DFT results

r²SCAN+rVV10 predicts that the reaction Al-O-H* + Zr(NMe2)4 → Al-O-Zr(NMe2)3* + HNMe2 (next cycle's ligand exchange; following O-H* + AlMe3 → O-AlMe2* + CH4 and then O-AlMe2* + H2O → O-AlMe(OH)* + CH4 and then O-AlMe(OH)* + H2O → O-Al(OH)2* + CH4; the grafted Al is bonded to one O and one OH of the surface) on α-cristobalite SiO2(101) with 4.9 single silanols per nm² (1.63 nm² cell) (remark: other bonds change too; the starting surface has a lower form; charges from the smooth valence density) has a Bader charge on the reacting O atom in the transition state of -1.46 e, a Bader charge on the reacting H atom in the transition state of 0.62 e, a Bader charge on the reacting Zr atom in the transition state of 2.38 e and a Bader charge on the reacting N atom in the transition state of -1.29 e.